Simulation summary

Formula  Functional  Remark  Result
I-42m Cu2ZnGeS4(001) on Fm-3m Cs2TeBr6(100)  r2SCAN+rVV10  -  work of separation (WoS) 0.260 J/m²; minimum distance across the interface d$_{min}$ 2.47 Å; interfacial dipole energy 0.918 eV
Pnma PtSi(100) on top of Fd$\bar{3}$m HfW$_2$(100)  r2SCAN+rVV10  -  work of separation (WoS) 4.92 J/m²; minimum distance across the interface d$_{min}$ 2.49 Å; junction contact potential 0.850 eV
Fm$\bar{3}$m Al(111) on top of Pm$\bar{3}$m Ni$_3$Ge(111)  r2SCAN+rVV10  -  work of separation (WoS) 3.33 J/m²; minimum distance across the interface d$_{min}$ 2.35 Å; junction contact potential -0.876 eV
P$\bar{3}$m1 TiTe$_2$(0001) on top of I4/mmm Mn$_3$Ga(001)  r2SCAN+rVV10  -  work of separation (WoS) 1.41 J/m²; minimum distance across the interface d$_{min}$ 2.63 Å; junction contact potential 0.652 eV
Im$\bar{3}$m Cr(100) on top of R$\bar{3}$m PdCoO$_2$(01$\bar{1}$2)  r2SCAN+rVV10  -  work of separation (WoS) 3.15 J/m²; minimum distance across the interface d$_{min}$ 2.02 Å; junction contact potential -1.24 eV
Fm-3m Pt(100) on Pm-3m TbZn(100), fit 2  r2SCAN+rVV10  -  work of separation (WoS) 5.16 J/m²; minimum distance across the interface d$_{min}$ 2.54 Å; junction contact potential 2.66 eV
P4$_2$/mnm GeO$_2$(110) on top of I$\bar{4}$2d CuInS$_2$(101)  r2SCAN+rVV10  -  work of separation (WoS) 1.02 J/m²; minimum distance across the interface d$_{min}$ 2.21 Å; interfacial dipole energy 0.865 eV
Cmc2$_1$ Ca$_3$Ti$_2$O$_7$(100) on top of Pm$\bar{3}$m SrTiO$_3$(100)  r2SCAN+rVV10  -  work of separation (WoS) 2.88 J/m²; minimum distance across the interface d$_{min}$ 1.92 Å; interfacial dipole energy -2.13 eV
Fm$\bar{3}$m PbSe(110) on top of Ia$\bar{3}$ Y$_2$O$_3$(110)  r2SCAN+rVV10  -  work of separation (WoS) 0.749 J/m²; minimum distance across the interface d$_{min}$ 2.25 Å; interfacial dipole energy 1.26 eV
F$\bar{4}$3m CdS(100) on top of Cmce Ba$_2$PdF$_6$(100), fit 2  r2SCAN+rVV10  -  work of separation (WoS) 0.970 J/m²; minimum distance across the interface d$_{min}$ 2.26 Å; interfacial dipole energy -0.0112 eV
Fm$\bar{3}$m SrO(100) on top of P$\bar{4}$m2 HgCdTe$_2$(100) [zincblende (110)]  r2SCAN+rVV10  -  work of separation (WoS) 0.394 J/m²; minimum distance across the interface d$_{min}$ 2.22 Å; interfacial dipole energy -1.83 eV
Ir(111)/A-type sesquioxide-type La$_2$O$_3$(0001) stack  r2SCAN+rVV10  this method failed a lab check: a work of adhesion's change between two substrates  interfacial cleavage energy 1.24 J/m²; W$_{ad}$ (capped at 2γ_metal) 1.24 J/m²; Young contact angle θ$_Y$ 125 deg
I-4 ZnGa2Se4(100) on P43212 ZnP2(001)  r2SCAN+rVV10  -  work of separation (WoS) 0.373 J/m²; minimum distance across the interface d$_{min}$ 2.35 Å; interfacial dipole energy 0.583 eV
Pb(111)/rock salt-type CaO(001) stack  r2SCAN+rVV10  this method failed a lab check: a work of adhesion's change between two substrates  interfacial cleavage energy 0.480 J/m²; W$_{ad}$ (capped at 2γ_metal) 0.477 J/m²; Young contact angle θ$_Y$ 88.6 deg
Pbcn BiVO4(010) on P2/c ScNbO4(010)  r2SCAN+rVV10  -  work of separation (WoS) 1.36 J/m²; minimum distance across the interface d$_{min}$ 2.25 Å; interfacial dipole energy 0.0816 eV
P6$_3$/mmc MoTe$_2$(0001) on top of Fm$\bar{3}$m PbTe(111)  r2SCAN+rVV10  -  work of separation (WoS) 0.296 J/m²; minimum distance across the interface d$_{min}$ 3.44 Å; interfacial dipole energy 0.0144 eV
I4/mcm KN$_3$(100) on top of I$\bar{4}$2d CuInSe$_2$(103)  r2SCAN+rVV10  -  work of separation (WoS) 0.367 J/m²; minimum distance across the interface d$_{min}$ 2.24 Å; interfacial dipole energy -1.29 eV
C2/m NbSb2(20-1) on Fd-3m LaNi2(100)  r2SCAN+rVV10  -  work of separation (WoS) 2.29 J/m²; minimum distance across the interface d$_{min}$ 2.43 Å; junction contact potential 1.38 eV
P42/mnm MnF2(100) on Amm2 BaTiO3(010)  r2SCAN+rVV10  -  work of separation (WoS) 1.52 J/m²; minimum distance across the interface d$_{min}$ 1.91 Å; interfacial dipole energy 0.941 eV
I4/m Zr$_5$Te$_4$(100) on top of P4mm PbTiO$_3$(100)  r2SCAN+rVV10  this method failed a lab check: work of separation  work of separation (WoS) 0.459 J/m²
P4/nmm Bi$_2$OS$_2$(001) on top of P6$_3$/mmc MoSe$_2$(0001)  r2SCAN+rVV10  -  work of separation (WoS) 0.364 J/m²; minimum distance across the interface d$_{min}$ 3.66 Å; interfacial dipole energy -0.0123 eV
P4/nmm LaOF(101) on top of Cmcm BaZnOS(011), fit 2  r2SCAN+rVV10  -  work of separation (WoS) 0.714 J/m²; minimum distance across the interface d$_{min}$ 2.03 Å; interfacial dipole energy -0.537 eV
P6$_3$/mmc InSe(0001) on top of R$\bar{3}$m NaInSe$_2$(01$\bar{1}$2)  r2SCAN+rVV10  -  work of separation (WoS) 0.191 J/m²; minimum distance across the interface d$_{min}$ 3.54 Å; interfacial dipole energy -0.0171 eV
P4/mmm TiAlN$_2$(001) [rock salt (100)] on top of I$\bar{4}$2d AgAlSe$_2$(103)  r2SCAN+rVV10  this method failed a lab check: work of separation  work of separation (WoS) 1.25 J/m²
Pmmn Cu3Al(001) on Fm-3m Pd(111)  r2SCAN+rVV10  -  work of separation (WoS) 3.93 J/m²; minimum distance across the interface d$_{min}$ 2.31 Å; junction contact potential -0.783 eV
R-3m Al4C3(0001) on F-43m BP(111)A, fit 2  r2SCAN+rVV10  -  work of separation (WoS) 1.65 J/m²; minimum distance across the interface d$_{min}$ 1.72 Å; interfacial dipole energy -1.65 eV
P$\bar{3}$m1 PtS$_2$(0001) on top of R$\bar{3}$m BaGeF$_6$(11$\bar{2}$0)  r2SCAN+rVV10  -  work of separation (WoS) 0.219 J/m²; minimum distance across the interface d$_{min}$ 2.90 Å; interfacial dipole energy -0.0380 eV
Pm$\bar{3}$m HoMg(110) on top of Fm$\bar{3}$m Cu(110), fit 3  r2SCAN+rVV10  -  work of separation (WoS) 2.86 J/m²; minimum distance across the interface d$_{min}$ 2.49 Å; junction contact potential -0.759 eV
R$\bar{3}$m RbErO$_2$(0001) on top of P4$_2$/mnm TiO$_2$(100)  r2SCAN+rVV10  -  work of separation (WoS) 0.486 J/m²; minimum distance across the interface d$_{min}$ 2.99 Å; interfacial dipole energy -3.90 eV
R32 Ni$_3$S$_2$(10$\bar{1}$1) on top of Pm$\bar{3}$m LaPd$_3$(100)  r2SCAN+rVV10  -  work of separation (WoS) 2.38 J/m²; minimum distance across the interface d$_{min}$ 2.62 Å; junction contact potential 1.65 eV
Pmn2$_1$ Cu$_2$ZnSiS$_4$(010) on top of P6$_3$/mmc CaIn$_2$P$_2$(0001)  r2SCAN+rVV10  -  work of separation (WoS) 0.932 J/m²; minimum distance across the interface d$_{min}$ 2.55 Å; interfacial dipole energy -0.142 eV
R-3m LiRhO2(10-14) on F-43m NbFeSb(110), fit 2  r2SCAN+rVV10  -  work of separation (WoS) 2.81 J/m²; minimum distance across the interface d$_{min}$ 1.99 Å; interfacial dipole energy -0.0550 eV